DFT results

[HSE06 on r2SCAN+rVV10 geometries] (110)-oriented SrTiO3/SrHfO3 perovskite superlattice, 1 and 1 cation planes in turn, stress-free (remark: not checked against measurements): ΔEf w.r.t. 0.5 SrTiO3 + 0.5 SrHfO3 (both perovskite) = 76.3 meV per formula unit